Computed values

[B3LYP-D4/C-PCM with no outer waters] [IrCl3(H2O)3]+ in aqueous media, octahedral, spin multiplicity 2: d_min(Ir–Cl) = 2.266 angstrom, greatest distance from Ir to a bonded Cl atom = 2.304 angstrom, r_min(Ir–O_water) = 2.079 angstrom, longest Ir–water bond distance = 2.111 angstrom
[B3LYP-D4/C-PCM with no outer waters] aqueous-phase [IrCl4(H2O)2]−, octahedrally coordinated, singlet spin state: d_min(Ir–Cl) = 2.352 angstrom, greatest distance from Ir to a bonded Cl atom = 2.394 angstrom, r(Ir–O_water) = 2.137 angstrom